Simulation summary

Q: What does r²SCAN give for CoCuRbS2 (I-4m2)?
A: The highest magnetic moment on any atom is 2.17 Bohr magnetons, the μ0M is 0.00 T and the energy change from FM to the most stable non-FM ordering is -96 meV per magnetic atom.

Q: What does r2SCAN+rVV10 give for Mn2LiCsAs2 (P4/nmm)?
A: The highest magnetic moment on any atom is 3.93 Bohr magnetons, the μ0M is 0.00 T and the energy change from FM to the most stable non-FM ordering is -438 meV per magnetic atom.